Computed values

Task: estimate the DFT (r2SCAN) result for the (110) face of Zr5RuCo4 [P4/mmm] (9.0 Å thick film).
Answer: mean distance to the nearest neighbour 2.664 Å, distance between the film's outermost nuclei 6.987 Å and shortest distance between two atoms 2.562 Å

Task: estimate the DFT (r2SCAN) result for a neutral Ni_Ga center (12-fold site) in YNi4Ga6 [P-6m2] (relative to the pure elements, supercell of 33 atoms).
Answer: formation energy 0.59 eV

Q: What does PET-MAD-S 1.6 (machine-learned potential) give for a neutral Nb vacancy (next to 7 Nb and 1 Ta) in Ta3Nb8 [C2/m] (33-atom cell, Ta-rich)?
A: The formation energy is 2.74 eV.

Q: What does DFT-PBEsol give for the (11-20) face of ScIn2AlN4 [R3m] (7.9 Å thick film)?
A: The surface energy is 2.06 J/m².

Task: estimate the hybrid DFT (HSE06) result for a (100) film of ZrCoBC (about 10 Å thick (on the ordered crystal's own axes), with Pt for the outermost Co).
Answer: calculated band gap 0.00 eV

Task: estimate the DFT-PBEsol result for Mg5Y [P4/mmm].
Answer: volume 23.7 Å³ per atom

Task: estimate the AM05 result for orthorhombic SrCuO2.
Answer: density of states within about 0.4 eV of the Fermi level 0.182 states/eV per atom

Q: What does PET-OMat-S (machine-learned potential) give for Ti12AlCd3P2 [P-6]?
A: The transverse speed of sound in a polycrystal is 2.654 km/s and the elastic Debye temperature is 343.3 K.